Task: estimate the DFT-PBEsol result for ordered In0.5Al0.5As (space group R3m, no. 160) (-1.2% biaxial strain in the (0001) plane ({111} of the parent cubic lattice)).
Answer: calculated largest energy gap near the Fermi level 0.334 eV and calculated occupied-unoccupied gap 0.334 eV

Q: What does DFT-PBE give for the (110) surface of zinc-blende GaSb (space group F-43m) (10.8 Å film)?
A: The calculated minimum direct energy gap is 0.782 eV.
As measured, bulk GaSb (zinc blende, F-43m) has a band gap of 0.73 eV (300 K, direct).

Task: estimate the PET-OMat-S+D3(BJ) (machine-learned potential) result for a neutral Sc monovacancy (site 4 of 4) in ordered Sc0.875In0.125N (space group C2/m, no. 12) (32-atom supercell, referenced to the pure elements).
Answer: defect formation enthalpy ΔH_f 9.84 eV

Q: What does DFT-PBEsol give for La3In4Ge (space group I4/mcm, no. 140)?
A: The calculated bandgap energy is 0.00 eV.

Task: estimate the DFT-PBE result for the TaMo (100) surface (space group Cmmm, no. 65) (9.6 Å thick layer).
Answer: DOS within ~0.2 eV of E_F 1.221 states/eV per atom

Task: estimate the DFT-r2SCAN result for a Ga substitutional on Si (site 2 of 2) in ScSi2TaO8 (space group I-4m2, no. 119) (1/6 substitution).
Answer: M_tot per cell 0.999 μ_B and largest local spin magnetic moment μ_spin 0.133 μ_B

Q: What does MACE-MPA-0 (machine-learned potential) give for Ru2Cu3Al5 (space group C2/m, no. 12)?
A: The heat of formation is -0.46 eV per atom.

Q: What does DFT-PBEsol give for the o-ZrRuP (010) surface (3.9 Å thick layer)?
A: The mean nearest-neighbor separation is 2.416 Å, the film thickness (nucleus to nucleus) is 2.375 Å and the minimum interatomic distance is 2.342 Å.

Q: What does DFT-r2SCAN give for TiNbAl6 (space group Cmmm, no. 65)?
A: The DOS within ~0.4 eV of E_F is 0.309 states/eV per atom.

Task: estimate the DFT-PBE result for a neutral Si vacancy in beta-MoSi2 (space group P6222) (27-atom cell, Si-rich).
Answer: defect formation enthalpy ΔH_f 1.68 eV

Q: What does TPSS give for the zinc blende InSb (110) surface (7.0 Å thick layer) (remark: doubtful: it includes the strain energy of another functional's geometry)?
A: The surface energy per unit area is 0.37 J/m2.

Task: estimate the DFT-PBE result for RuTiO4 (space group Cmmm, no. 65).
Answer: lattice constant a 6.547 Å, b lattice parameter 6.662 Å, unit cell dimension c 2.968 Å, density 5.463 g/cm³, mean nearest-neighbor separation 1.972 Å and minimum interatomic distance 1.955 Å

Task: estimate the optB88-vdW result for a Bi substitutional on Sn (site 2 of 2) in ordered PbSn2Se1.5Te1.5 (space group P2/m, no. 10) (1/8 substitution) (remark: doubtful: it includes the strain energy of another functional's geometry).
Answer: substitution energy E_sub 0.72 eV

Task: estimate the DFT-PBE result for the PdPtS2 (110) surface (space group Pmm2, no. 25) (6.0 Å thick layer) (remark: doubtful: it includes the strain energy of another functional's geometry).
Answer: surface energy per unit area 0.61 J/m2

Task: estimate the MACE-MPA-0 (machine-learned potential) result for a neutral Cu interstitial in CuAg7O4 (space group R-3m, no. 166) (24-atom supercell, referenced to the pure elements).
Answer: defect formation enthalpy ΔH_f 0.43 eV

Q: What does PET-MAD-S 1.6 (machine-learned potential) give for Hg2AsI (space group R3m) (remark: doubtful: it includes the strain energy of another functional's geometry)?
A: The heat of formation is -0.16 eV per atom.

Q: What does r2SCAN+D3(BJ) give for the wurtzite AlAs (11-20) surface (4.0 Å thick layer)?
A: The E_vac − E_VBM is 5.98 eV.
When AlAs (F-43m) is measured, the ionisation energy is 6 eV.

Q: What does DFT-r2SCAN give for rutile SnO2 (space group P4_2/mnm, no. 136) (remark: doubtful: it includes the strain energy of another functional's geometry)?
A: The heat of formation is -1.96 eV per atom.
In the lab, SnO2 (P42/mnm) shows a formation enthalpy of -580.7 kJ/mol, or -2.006 eV/atom (tetragonal, 298 K).

Q: What does AM05 give for Mg3Zn3Te2Se4 (space group Cm, no. 8)?
A: The heat of formation is -0.76 eV per atom.

Q: What does PET-OMAD-S (machine-learned potential) give for PdAu2AgCu2Sn2 (space group Pm)?
A: The average volume per atom is 16.5 Å³ per atom.

Q: What does r2SCAN+rVV10 give for Co3Ir (space group Pm-3m)?
A: The net spin moment is 1.66 μB/atom.

Q: What does r2SCAN+rVV10 give for the (010) surface of CoAs (space group Pnma) (3.5 Å film) (remark: doubtful: it includes the strain energy of another functional's geometry)?
A: The surface energy per unit area is 0.97 J/m2.

Task: estimate the DFT-HSE06 result for NaBeAs (space group P6_3/mmc, no. 194).
Answer: calculated largest energy gap near the Fermi level 2.026 eV and calculated occupied-unoccupied gap 2.026 eV

Task: estimate the DFT (LDA) result for a sheet of BiSbTe3 (space group R3m) (3 layers).
Answer: hole effective mass m_h* harmonically averaged over directions 0.370 m0